Computed values

crystal & system & functional & effective coordination number of N & mean bond length of N [Å] \\
\hline
AlN:Ca,Hf (8.33 and 8.33 cat%, respectively), layered hexagonal structure with the layers fixed flat & epitaxially strained to the (0001) plane of the wurtzite phase at +3% biaxial strain, single Al₄₀Ca₄Hf₄N₄₈ SQS & r²SCAN+rVV10 & 3.9 & 1.932 \\